Calculated properties

| Compound | Symmetry | Case | Theory | Remark | Result |
|---|---|---|---|---|---|
| wadsleyite (Mg2SiO4) | Imma | - | DFT-r2SCAN | - | Fröhlich polaron coupling constant for holes 7.69 |
| a-S-Sb-Se (22 at.% Sb and 18 at.% Se, balance S) | - | - | r2SCAN+rVV10 | - | ⟨CN⟩ 2.245; per-atom formation energy -0.063 eV/atom |
| Cu<sub>2</sub>CdSiTeSe<sub>3</sub> | Cm, monoclinic | - | GW (G₀W₀@r2SCAN) | - | calculated bandgap energy 1.40 eV |
| MgAuAl<sub>2</sub> | Cmcm, orthorhombic | - | DFT-r2SCAN | - | V<sub>zz</sub> at the Au nucleus 6.60 ×10²¹ V/m²; EFG asymmetry parameter η at the Au site 0.26 |
| ScCo<sub>2</sub>Sn | Fm-3m, cubic | - | r2SCAN + SOC | - | MCA constant -0.58 MJ/m³; MAE -0.11 meV per magnetic atom |
| Rb<sub>3</sub>Au<sub>3</sub>Bi<sub>2</sub> | R-3m, rhombohedral | 197Au Mössbauer parameters | r2SCAN+rVV10 | - | Au Mössbauer ΔE<sub>Q</sub> -4.00 mm/s; V<sub>zz</sub> at the Au nucleus -37.2 ×10²¹ V/m²; EFG asymmetry parameter η at the Au site 0.26 |
| MgCu4Sn | F-43m | neutral Sn vacancy, Sn-rich | DFT-r2SCAN | - | energy of formation with atoms fixed at their unrelaxed positions 2.60 eV |
| barium nitride hydride | R-3m, rhombohedral | Ho-for-Ba substitution, at the allowed chemical potentials that minimize its formation energy | r2SCAN with HSE06 band edges | further charges may be stable | formation energy with the Fermi level at midgap 0.44 eV |
| BaLaAuS<sub>3</sub> | Pnma, orthorhombic | 197Au Mössbauer parameters | r2SCAN+rVV10 | - | Au Mössbauer ΔE<sub>Q</sub> 5.05 mm/s; V<sub>zz</sub> at the Au nucleus 47.4 ×10²¹ V/m²; EFG asymmetry parameter η at the Au site 0.15 |
| SiO<sub>2</sub>(100) [I-42d]/RbSmS<sub>2</sub>(10-14) interface | - | - | r2SCAN+rVV10 | - | ideal work of separation (W<sub>sep</sub>) 0.47 J/m^2 |
| Hf<sub>3</sub>Fe<sub>2</sub>Au | P4/mmm, tetragonal | - | DFT-r2SCAN | - | spin wave (SW) bandwidth W<sub>SW</sub> 398 meV; maximum spin-wave velocity 36 km/s |
| BaScCo<sub>4</sub>P<sub>4</sub> | P4/mmm, tetragonal | - | r2SCAN + SOC | - | cobalt orbital moment m<sub>orb</sub> for S ∥ c 0.016 μB; Sc orbital magnetic moment (spin quantization axis along a) 0.007 μB; Co orbital magnetic moment (spin quantization axis along a) 0.013 μB |
| HfNiPt | P4/nmm, tetragonal | - | DFT-r2SCAN | - | V<sub>zz</sub> at the Pt nucleus -7.81 ×10²¹ V/m²; EFG asymmetry parameter η at the Pt site 0.00 |
| CaYSc | C2/m, monoclinic | - | DFT-r2SCAN | - | V<sub>zz</sub> at the Sc nucleus -2.11 ×10²¹ V/m²; EFG asymmetry parameter η at the Sc site 0.72; magnitude of e²qQ/h at the Sc site 11.2 MHz; highest nuclear quadrupole resonance frequency of scandium 2.28 MHz |
| a-Te-As-Sb (13 at.% As and 10 at.% Sb, balance Te) | - | - | DFT-r2SCAN | - | low-frequency dielectric constant 28.425 |
| zirconium trichloride | P6<sub>3</sub>/mcm, hexagonal | - | DFT-r2SCAN | in its own antiferromagnetic order | total magnetic moment per atom 0.00 μB/atom |